DFT-HSE06 gives Mg2Au4Se5S3 (space group P1) a density of 7.437 g/cc, a mean distance to the closest neighbouring atom of 2.434 Å, a lattice parameter a of 6.894 Å, a unit-cell edge length b of 6.914 Å, a length of lattice vector c of 7.854 Å and a mean interatomic distance between selenium and its 2 nearest neighbouring atoms of 2.480 Å.